Computed values

## IrAu<sub>2</sub> in I4/mmm
DFT-LDA results
density of states within about 0.2 eV of the Fermi level: 1.151 states/eV per atom
mean Fermi velocity: 3.186 10⁵ m/s
largest spin moment on one atom: 0.000 μB